sinoite (disilicon dinitride oxide), Cd_Si defect | r2SCAN with HSE06 band edges + a polaron self-interaction correction | zero phonon line (electron capture at charge -1): 4.06 eV | relaxation energy (electron capture at charge -1): 0.91 eV | mean phonon energy (electron capture at charge -1): 96 meV | lower bound on the Huang Rhys factor (electron capture at charge -1): 9.5 | classical barrier to nonradiative capture (electron capture at charge -1): 2.73 eV | emission width at 300 K (electron capture at charge -1): 0.71 eV
non-crystalline SiO2 bearing 4.1 fluorine atoms per nm², etch step (*O)2SiF2 + CH3F(g) → (*O)SiF3 + *OCH3 (CH3F breaking the Si-O back bond), Si center, neighbors before reaction F (1.56 Å), F (1.58 Å), O (1.60 Å) and O (1.61 Å), scission of the 1.61 Å bond, 1.45 nm² cell | transition-state theory on r2SCAN+rVV10 (remark: this method missed its lab check on barriers; one patch of a glass that a learned potential made; one site of one small amorphous model; the surface is metastable, as it has a lower form) | log10 of the rate of crossing the barrier in s⁻¹ (from the gas at 1 Torr, per free site, 25 °C): -32.5 | log10 of the rate of crossing the barrier in s⁻¹ (from the gas at 1 Torr, per free site, 250 °C): -17.7 | log10 of the rate of crossing the barrier in s⁻¹ (from the gas at 1 Torr, per free site, 600 °C): -9.6 | log10 of the rate constant of crossing the barrier in s⁻¹ (from the adsorbed state, 25 °C): -28.3 | log10 of the rate constant of crossing the barrier in s⁻¹ (from the adsorbed state, 250 °C): -11.5 | log10 of the rate constant of crossing the barrier in s⁻¹ (from the adsorbed state, 600 °C): -2.5